Computed values

Q: What does r2SCAN+D3(BJ) give for Pd9PtAl4 (P1) (far pair)?
A: The density of states N(E) averaged over approximately E$_F$ ± 0.4 eV is 0.343 states/eV per atom.

Task: estimate the DFT-PBEsol result for substitutional Mn on the Na site (Mn$_{\mathrm{Na}}$) in Na$_4$TcO$_5$ (I4) (sublattice concentration 1/12) (remark: doubtful: the cell isn't fully relaxed).
Answer: density of states N(E) averaged over approximately E$_F$ ± 0.4 eV 0.226 states/eV per atom, spin polarization near the Fermi level 81.16 %, total magnetic moment per cell 1 μ_B and maximum local spin moment 3.090 μ_B

Q: What does PBEsol+DMFT give for 1T-VS$_2$?
A: The largest persistent d-electron local moment in the paramagnet is 0.449 μ_B and the maximum equal-time d-shell moment is 1.841 μ_B.

Q: What does r2SCAN+SOC give for SrPt$_2$InSb (P2$_1$/m)?
A: The ΔH$_f$ is -0.84 eV atom⁻¹.

Task: estimate the DFT-r2SCAN result for IrRh$_4$Al$_5$ (110) (P4/mmm) (thickness t = 8.4 Å).
Answer: mean nearest-neighbour (NN) spacing 2.531 angstrom, separation of the film's two opposite outermost atomic planes 6.535 angstrom and shortest interatomic contact 2.486 angstrom

Q: What does DFT-r2SCAN give for substitutional As on the Sb site (As$_{\mathrm{Sb}}$) (next to 3 Hf and 2 Mo) in HfMoSb$_4$ (Cm) (sublattice concentration 1/32)?
A: The a-axis length is 10.28 angstrom, the b-axis lattice constant is 3.661 angstrom, the c is 8.422 angstrom, the ⟨d⟩ from the doped site to its 5 NNs is 2.838 angstrom and the per-atom volume change ΔV/V$_0$ is -0.647 %.

Task: estimate the DFT (LDA) result for a neutral vacant Pd site (Va$_{\mathrm{Pd}}$) (site 2 of 2) in PtPd$_3$Se$_8$ (C2/m) (supercell of 36 atoms).
Answer: density of states N(E) averaged over approximately E$_F$ ± 0.4 eV 0.374 states/eV per atom

Q: What does DD-r2SCANH give for substitutional As on the O site (As$_{\mathrm{O}}$) (site 7 of 8) in AgNb$_3$O$_8$ (Cm) (sublattice concentration 1/24)?
A: The calculated largest spacing between adjacent energy levels near the Fermi level is 1.196 eV, the calculated energy separation between the highest filled and lowest empty states is 0.878 eV, the total magnetic moment per cell is 1 μ_B and the maximum local spin moment is 0.174 μ_B.